Crystal, Case, Method, Remark, E_form at the electrode E_F vs. graphite and molecular N2 [eV]
C_N substitution in the TiN(001)/amorphous HfO2/TiN(001) sandwich, "topmost electrode plane facing the oxide at interface 1, 5 Ti ligands, N_s = 8.6×10¹³ cm⁻²", DFT (PBEsol), one site in one model; not checked against measurements, 2.25